Simulation summary

Calculations on a freestanding (101)-oriented ZrO2 thin film 8 cation layers thick, cut from the ferroelectric orthorhombic Pca2_1 phase (polarization axis c, -1.5% applied biaxial strain, 1 OH⁻ bound to the positively poled surface and as many H⁺ to the negatively poled one per 36 Å² cell) with r2SCAN on r2SCAN+rVV10 geometries (remark: not checked against measurements; rough, as the bare film leaves this phase) yield a ΔE per surface charge pair added by H2O uptake, vs. the bare slab (negative if favorable) of -2.931 eV.
Calculations on a freestanding (001)-oriented HfO2 thin film 6 cation layers thick, cut from the ferroelectric orthorhombic Pca2_1 phase (polar axis: c, substitution: O → 2 F, substitutions per face per cell: 1, cell area: 26 Å², face labels: by as-cut polarization) with LDA on r2SCAN+rVV10 geometries (remark: not checked against measurements; the film left that phase as it relaxed, and what it became depends on the search; rough, as the bare film leaves this phase) yield a total-energy change per oxygen atom of the bare film replaced by 2 F, with uptake of HF and release of H2O (exothermic if negative) of -2.755 eV.